Computed values

[PET-OMAD-S (machine-learned potential)] zircon-type CaCrO4: elastic stiffness c44 = 32.26 GPa, Poisson's ratio (Voigt–Reuss–Hill average) = 0.317, isotropic aggregate VP = 6.036 km/s, S-wave velocity of the polycrystalline material = 3.126 km/s, Debye temperature from elastic constants = 437.7 K
[PBE+D3(BJ)] GaBNAs (P-6m2, No. 187), biaxial ε∥ = -1%, (0001) plane: elastic stiffness c44 = 4.35 GPa, strain-induced change in total energy = 5.721 meV per atom, Poisson's ratio (Voigt–Reuss–Hill average) = 0.285